First-principles data

crystal	symmetry	system	theory	computed electronic band gap [eV]
orthorhombic iridium sesquiselenide(010) surface	No. 60	9.5 Å film	DFT (PBEsol)	0.00